Simulation summary

With PET-OMat-S (machine-learned potential), we obtain for Ag1 Se2 Tl1 (R3m, #160) a lowest optical phonon at the zone centre (negative if imaginary) of 25.47 cm⁻¹. Calculations on Co1 F4 Ni1 (Cmmm, #65) with GGA-PBE (remark: doubtful: the run may have ended in a false, metastable or unconverged electronic or spin state) yield a lowest optical phonon at the zone centre (negative if imaginary) of 78.74 cm⁻¹. With MACE-MPA-0 (machine-learned potential), we obtain for beta-tin silicon (I4_1/amd, #141) a lowest optical phonon at the zone centre (negative if imaginary) of 141.6 cm⁻¹. Calculations on yttrium monoiodide (P-3m1, #164) with vdW-DF-cx yield a lowest optical phonon at the zone centre (negative if imaginary) of 36.22 cm⁻¹. Calculations on ordered InP0.5Sb0.5 (P-4m2, #115) with LDA yield a lowest optical phonon at the zone centre (negative if imaginary) of 48.04 cm⁻¹. Calculations on AuCoAs (P-62m) with SevenNet-0 (machine-learned potential) (remark: doubtful: it relaxed to a cell whose proportions differ from the given one's by over 8%) yield a lowest optical phonon at the zone centre (negative if imaginary) of -94.28 cm⁻¹. Calculations on InGa3Se4 (P3m1) (-1.5% biaxial strain in the (0001) plane, other dimensions held) with PBE+D3(BJ) yield a lowest optical phonon at the zone centre (negative if imaginary) of 22.92 cm⁻¹. With MACE-MPA-0 (machine-learned potential), we obtain for Cr3 O6 Ti1 (R3, #146) a lowest optical phonon at the zone centre (negative if imaginary) of 145.4 cm⁻¹. With GGA-PBEsol, we obtain for thallium(III) arsenate (I-4, #82) a lowest optical phonon at the zone centre (negative if imaginary) of 28.94 cm⁻¹. Calculations on ordered Ge0.5Si0.5N (R3m, #160) with PBE+D3(BJ) yield a lowest optical phonon at the zone centre (negative if imaginary) of 144.3 cm⁻¹, a mean electronic relative permittivity of 6.379, a long-wavelength refractive index (mean over directions) of 2.526 and a birefringence (extraordinary less ordinary index) of -0.811. Calculations on cupric oxide (P4_2/mmc, #131) (+1.2% uniaxial strain along [001]) with LDA yield a lowest optical phonon at the zone centre (negative if imaginary) of 173.4 cm⁻¹. With r²SCAN, we obtain for Ca1 H4 Rb2 (I4/mmm, #139) (-3% biaxial strain in the (110) plane) a lowest optical phonon at the zone centre (negative if imaginary) of 56.58 cm⁻¹. Calculations on GdYN2 (P-6m2) (at 5 GPa) with PET-OMat-S (machine-learned potential) yield a lowest optical phonon at the zone centre (negative if imaginary) of 146.4 cm⁻¹. Calculations on ferroelectric LiNbO3 (R3c) (+3% biaxial strain in the (0001) plane, other dimensions held) with PET-MAD-S 1.6 (machine-learned potential) yield a lowest optical phonon at the zone centre (negative if imaginary) of 139.1 cm⁻¹. Calculations on Au1 In1 O2 (R-3m, #166) (on the lattice of AgInO2) with GGA-PBEsol yield a lowest optical phonon at the zone centre (negative if imaginary) of 94.80 cm⁻¹. Calculations on aluminum tantalate (Cmmm, #65) (+5.4% shear strain between [100] and [001]) with PET-OMAD-S (machine-learned potential) yield a lowest optical phonon at the zone centre (negative if imaginary) of 105.4 cm⁻¹. With MACE-MPA-0 (machine-learned potential), we obtain for Au1 Ga2 Sc1 (Fm-3m, #225) a lowest optical phonon at the zone centre (negative if imaginary) of 37.90 cm⁻¹. With PET-MAD-S 1.6 (machine-learned potential), we obtain for NaNbS2 (P63/mmc) a lowest optical phonon at the zone centre (negative if imaginary) of 56.98 cm⁻¹. Calculations on ordered Hf0.5Ti2.5WC4 (C2/m, #12) with PET-OMat-S (machine-learned potential) yield a lowest optical phonon at the zone centre (negative if imaginary) of 69.34 cm⁻¹. With rigid-ion Morse (force field), we obtain for tetragonal perovskite barium titanate (+1% uniaxial strain along [001], other dimensions held) (remark: doubtful) a lowest optical phonon at the zone centre (negative if imaginary) of 188.5 cm⁻¹. With PBE+D3(BJ), we obtain for α-zirconium nitride bromide (on the lattice of ZrNI) a lowest optical phonon at the zone centre (negative if imaginary) of 43.92 cm⁻¹, a mean electronic relative permittivity of 5.232 and a long-wavelength refractive index (mean over directions) of 2.287. Calculations on In1 Th2 (I4/mcm, #140) with r²SCAN yield a lowest optical phonon at the zone centre (negative if imaginary) of 54.92 cm⁻¹. Calculations on D019 Ti3Ga (P63/mmc) (-0.75% uniaxial strain along [11-20]) with r²SCAN yield a lowest optical phonon at the zone centre (negative if imaginary) of 141.9 cm⁻¹. Calculations on InAlAsSb (P3m1) with GGA-PBE yield a lowest optical phonon at the zone centre (negative if imaginary) of 41.05 cm⁻¹.